Calculated properties

formula; space group; system; method; remark; result
low-density amorphous structure of InGaZnO4 at 5.24 grams per cubic centimetre; -; Ga atom (bonded to 4 O at 1.80 to 1.88 Å), defect-free, quenched sample 8; LAK on r2SCAN geometries; "such values missed their lab check; a learned potential made the glass; the sign means little, as η is near 1"; nuclear quadrupole coupling constant C_Q of ⁷¹Ga 16.6 MHz
PtLuSi; No. 62; r2SCAN structure, axes b < a < c; HSE06; -; "ballistic conductance per unit area across the (001) plane 0.316 ×10¹⁵ S/m²; ballistic conductance per unit area across the (100) plane 0.369 ×10¹⁵ S/m²; ballistic conductance per unit area across the (010) plane 0.590 ×10¹⁵ S/m²; ballistic conductance per unit area across the (110) plane 0.532 ×10¹⁵ S/m²; ballistic conductance per unit area across the (101) plane 0.346 ×10¹⁵ S/m²; ballistic conductance per unit area across the (011) plane 0.543 ×10¹⁵ S/m²"
isolated neutral Al–Mn atom pair; -; lowest electronic state found, relative to the separate atoms; scalar-relativistic LDA; not checked against measurements; "interaction energy at a separation of 1.6 Å 2.852 eV; interaction energy at a separation of 1.8 Å 0.092 eV; interaction energy at a separation of 2 Å -1.043 eV; interaction energy at a separation of 2.2 Å -1.403 eV"
wurtzite-type GaN with zinc substituted on 16.7% and zirconium on 16.7% of the cation sites; -; (0001) film at -2% biaxial strain, one quasi-random Ga32Zn8Zr8N48 cell; r2SCAN+rVV10; -; "Bader charge of Ga (average) 1.66 e; Bader charge of Zn (average) 1.10 e; Bader charge of Zr (average) 2.28 e; Bader charge of N (average) -1.67 e"
bare Co(0001); -; "Si atom (in SiH; bonded to H, and to 3 Co of the surface) of reacted SiH2I2 (split into SiH (on Co), H (on Co) and 2 × I (on Co)), coverage 1.19 per nm²"; r2SCAN ΔSCF on r2SCAN+rVV10 geometries; "not checked against measurements; other products may be lower"; "Si 2p3/2 XPS chemical shift vs. Si bonded to 2 H and 2 I in SiH2I2 vapor with the adsorbate-free surface's work function added -4.16 eV; initial-state Si 2p3/2 binding-energy shift vs. Si bound to 2 H and 2 I in SiH2I2(g), with the adsorbate-free surface's work function added -0.76 eV; final-state (screening) part of the Si 2p3/2 shift (relative to Si bonded to 2 H and 2 I in gaseous SiH2I2, after adding the adsorbate-free surface's work function) -3.40 eV"
antipolar orthorhombic (Pbca) ZrO2 with Y on 6.25% of the cation sites and Ta on 6.25% of the cation sites; -; stress-free, one quasi-random Zr28Y2Ta2O64 cell; r2SCAN; not checked against measurements; calculated band gap (counting any defect levels) 4.12 eV
cyclic CCHCHCHCHCH adsorbed on the W(110) surface; -; -; optB88-vdW//rev-vdW-DF2; the same calculation in rev-vdW-DF2 missed its lab check; formation energy relative to CH4(g) and H2(g) 4.64 eV
amorphous HfO2 with 6.7 OH per nm²; -; "reaction [C6H6N]* + HfI4 → I* + [C6H6N]HfI3 at a full inhibitor layer of aniline (bound by aniline + OH* → C6H6N* + H2O; 4.2 per nm²), 1.19 nm² cell"; rev-vdW-DF2//r2SCAN+rVV10; "not checked against measurements; one patch of a glass that a learned potential made"; "reaction energy from the separated reactants to the adsorbed products -0.25 eV; overall reaction energy, separated reactants to separated products 0.43 eV"
gaseous AlCpCl2; -; -; PBE0-D3(BJ); -; "molecular dipole moment 4.01 D; HOMO level -7.51 eV; calculated HOMO-LUMO gap (E_LUMO − E_HOMO) 6.57 eV; zero-point energy (ZPE) 230.6 kJ mol⁻¹; S° at 298 K 393 J/(mol K)"
non-crystalline SiO2 carrying 4.1 OH per nm² of surface; -; "C atom (in a molecule with no bond to the surface; bonded to H, N and C; one of 2 alike) of intact adsorbed pyrrole, coverage 0.69 per nm²"; r2SCAN ΔSCF on r2SCAN+rVV10 geometries; "its lab check passed, but had no case like this; one small patch, and a learned potential made the glass; the surface is metastable, as it has a lower form"; C 1s BE (vs. E_vac of the adsorbate-free surface, one-point calibration to experiment) 290.84 eV
AlSb; -; O incorporated on the Sb sublattice, charge -1, O relaxed off the site; r2SCAN; -; off-centre shift of oxygen relative to the lattice site 0.86 Å
gas-phase dissociation SbEt3⁺ → SbEt2⁺ + C2H5; -; -; ωB97M-V//ωB97X-D3(BJ); not checked against measurements; dissociation energy at 0 K 2.05 eV